Computed values

compound, space group, system, functional, remark, result
CdSbO₂Cl(010) surface, No. 11, t_film = 6.0 Å, HISS+SOC, doubtful: it includes the strain energy of another functional's geometry, specific surface energy 0.48 J/m^2
V₂Cr₃, No. 139, "neutral vanadium on the chromium site (14-fold site), supercell size: 25 atoms", r2SCAN, -, density of states within about 0.4 eV of the Fermi energy 0.843 states/eV per atom
La₃Co(100) surface, No. 62, t_film = 6.9 Å, r2SCAN, -, density of states within about 0.2 eV of the Fermi energy 1.007 states/eV per atom
ZrFeNi₃Pd, No. 160, -, r2SCAN, doubtful: the cell and its end members may not have kept one structure, formation energy referenced to the F-43m phases of ZrFeNi₄ and ZrFePd₄ -4.665 meV/atom
AlAsSiS, No. 156, "two-dimensional structure, 1 ML", LDA, doubtful: it includes the strain energy of another functional's geometry, formation energy per atom -0.47 eV per atom
Sr₂MgIn₃Al₄, No. 115, "Sn(Al) defect (site 1 of 3), 1-in-16 replacement", r2SCAN+rVV10, -, substitutional energy 0.14 eV
Ba₄Cu₂Au, No. 12, -, r2SCAN, doubtful: the cell and its end members may not have kept one structure, formation energy referenced to the C2/m phases of Ba₄Au₃ and Ba₄Cu₃ 15.22 meV/atom
delafossite copper indium oxide, -, "Ir(Cu) defect, 1-in-13 replacement", DD-r2SCANH, -, calculated widest band gap in the vicinity of the Fermi level 1.648 eV; calculated HOMO-LUMO energy gap ΔEHL 1.648 eV; net spin magnetization integrated over the cell 2 μB; maximum spin magnetic moment on a single atom 1.655 μB
Ba₆ZnIn₃Ge₄, No. 5, -, PBEsol, -, average volume per atom 32.4 Å3/atom
Cs₂OsCl₄Br₂, No. 139, "neutral v(Os) defect, 36-atom cell, chemical potentials of the pure elements", MACE-MPA-0 (machine-learned potential), -, E_f 3.37 eV
HfCrRuAl, No. 216, "Ti(Cr) defect, 1-in-8 replacement", GAM, -, net spin magnetization integrated over the cell 22 μB; maximum spin magnetic moment on a single atom 3.089 μB
Ag₂Cu, No. 164, "Li(Ag) defect (site 1 of 3), 1-in-24 replacement", vdW-DF-cx, -, density of states within about 0.4 eV of the Fermi energy 0.276 states/eV per atom
TaMo₃Se₆Te₂, No. 8, -, rVV10, -, density of states within about 0.4 eV of the Fermi energy 0.411 states/eV per atom
MnFe₃Co(010) surface, No. 8, t_film = 3.9 Å, PBEsol, -, magnetic moment 2.43 μB per atom
Ca₅Mg, No. 189, "neutral v(Ca) defect (next to 10 Ca and 2 Mg), Mg-rich environment, 36 atoms per supercell", LDA, doubtful: it includes the strain energy of another functional's geometry, E_f 1.21 eV
SnZr₂MoS₈, No. 12, "neutral Sn(Zr) defect, 24-atom cell, chemical potentials of the pure elements", r2SCAN, -, E_f 3.95 eV
Nb₂WMo₈(110) surface, No. 12, t_film = 9.3 Å, PBEsol, -, specific surface energy 3.56 J/m^2
Sc4Pd2AgGa, R-3m, "neutral Ag-on-Sc antisite (14-fold site), 32-atom cell", r2SCAN, -, density of states within about 0.4 eV of the Fermi energy 0.603 states/eV per atom
Sc₃Cu(010) surface, No. 71, t_film = 7.1 Å, HSE06, doubtful: it includes the strain energy of another functional's geometry, specific surface energy 1.19 J/m^2
Hf₂Rh₂Au, No. 127, -, MACE-MPA-0 (machine-learned potential), without LO-TO splitting, maximum zone-center phonon frequency (no LO-TO splitting) 212 cm-1
Ba₂CaYTe₄, No. 10, "Ti(Y) defect, 1-in-4 replacement", PBEsol, -, substitutional energy 2.45 eV
AuPS₂, -, two-dimensional structure, HSE06, doubtful, valence band maximum below the vacuum level 5.39 eV
Y₃Se₂S₂(001) surface, No. 12, t_film = 6.8 Å, WC, -, density of states within about 0.2 eV of the Fermi energy 0.365 states/eV per atom
AlGa₃P₂Sb₂, No. 6, -, HSE12, doubtful: it includes the strain energy of another functional's geometry, formation energy referenced to the Pmn21 phases of Ga₂PSb and Al₂PSb -13.18 meV/atom
Cu₅Al₄(110) surface, No. 139, t_film = 22.2 Å, HSE06, doubtful, density of states within about 0.2 eV of the Fermi energy 0.244 states/eV per atom
CaGa4O7, C2/c, "C substituting for Ga (site 2 of 2), 1 in 8", PBEsol, -, substitutional energy 3.96 eV
LaIrPdAs₂, No. 129, "Zr(La) defect, 1-in-8 replacement", BEEF-vdW, -, substitutional energy 2.45 eV
Co₆AlGe, No. 123, "neutral v(Co) defect (site 2 of 3), supercell size: 32 atoms", SOGGA, -, density of states within about 0.4 eV of the Fermi energy 1.168 states/eV per atom; near-EF spin polarization -58.02 %; maximum spin magnetic moment on a single atom 1.654 μB
ZnN₆, No. 5, "Au(Zn) defect, 25% Au-doped", HISS, -, calculated widest band gap in the vicinity of the Fermi level 2.223 eV; calculated HOMO-LUMO energy gap ΔEHL 2.026 eV; net spin magnetization integrated over the cell 1 μB; maximum spin magnetic moment on a single atom 0.498 μB
Ga3BN2P2, P3m1, "neutral Ga vacancy (site 2 of 3), 32-atom cell, from the pure elements", PET-MAD-S 1.6 (machine-learned potential), -, E_f 1.10 eV
Sc2InN, P63/mmc, "(10-10) surface, 14.0 Å film", r2SCAN, -, average nearest-neighbour interatomic distance 2.419 angstrom; z_max − z_min of the slab's atomic positions 13.24 angstrom; smallest interatomic separation 2.101 angstrom
Pb₄STeSe₂, No. 123, -, GFN1-xTB (tight binding), -, average volume per atom 26.4 Å3/atom